Simulation summary

When antimony triselenide (Sb2Se3) in C2/m is calculated with r2SCAN with spin–orbit coupling, the valence-band spin splitting is 0.00 meV, the k-linear spin-splitting coefficient of the valence band is 0.00 eV Å, the conduction-electron spin splitting is 0.00 meV and the spin-splitting parameter α of the conduction band is 0.00 eV Å.